At the optB88-vdW//rev-vdW-DF2 level, AlH3(N(CH3)3) adsorbed on Ru(0001) precovered with 3.1 Me-amd per nm² (1.59 nm² cell, Me-amd: N,N'-dimethylacetamidinate) (remark: a rough estimate, and no saddle) shows an adlayer penetration energy, referenced to the gas-phase molecule of -0.03 eV.